1. cubic HfInNiPt [F-43m], (1 1 0) slab, 6.8 Å thick: r2SCAN mean distance to the closest neighbouring atom 2.680 Å, z_max − z_min of the slab's atomic positions 4.927 Å, min. internuclear distance 2.614 Å
2. monoclinic Al6Co2Cu3Ni [Pm]: MACE-MPA-0 (machine-learned potential) transverse sound velocity vt of the polycrystalline aggregate 3.188 km s⁻¹, Debye temperature ΘD from the average sound velocity 460.2 K